First-principles data

With DFT (r2SCAN), we obtain for ordered Ga₀.₄Al₀.₆P₀.₂Sb₀.₈ (space group R3m) (+1.5% shear strain between [0001] and [11-20]) a mean distance to the nearest neighbour of 2.567 Å, a shortest distance from P to its first shell of neighbours of 2.381 Å and a longest distance from P to its first shell of neighbours of 2.548 Å.